AlCoW(0001) (#151), 10.7 Å slab by LDA -> density of states within about 0.2 eV of the Fermi level 0.632 states/eV per atom
Pb6S5Se (#12) by GGA-PBE -> hole mass (harmonic mean over directions) 0.139 m_e
NbO8ScSi2 (#119) by GGA-PBE -> lattice constant a 6.549 Å, lattice constant c 5.959 Å
ordered Al0.25In0.25Ga0.5P0.75As0.25 (#6) by HSE -> calculated widest gap near the Fermi level 1.817 eV, calculated gap between filled and empty levels 1.817 eV
zinc blende CdSe(110), 6.6 Å slab by LDA -> ionization energy 5.73 eV; vs expt.: CdSe (wurtzite, P63mc): ionisation energy 6.62 eV ((110) face, photothreshold)
BeZnO2 (I-42d), (110) surface, 9.0 Å film by HSE06@PBE -> ionization energy 7.82 eV
FPSrZn, slab model of the (100) surface, t ≈ 8 Å, outermost Zn atoms replaced with Mg by GGA-PBE -> electron affinity 2.75 eV
alpha-B2Mo(11-20) (#191), 13.6 Å slab by r²SCAN -> surface energy 2.20 J/m²